Computed values

Q: What does DFT (PBEsol) give for Ti4Ni4PtGeSi2 (Pm) (remark: doubtful: it includes the strain energy of another functional's geometry)?
A: The energy of mixing from Ti2Ni2GeSi and Ti2Ni2PtSi in the P21/m structure is 17.30 meV/atom.

Q: What does mBJ give for N at the O position (NO) (site 2 of 6) in monoclinic ordered Sn0.5Si0.5O2 (#3) (dopant: N, 8.33%)?
A: The net spin moment of the cell is 1 μB and the largest spin moment on one atom is 0.640 μB.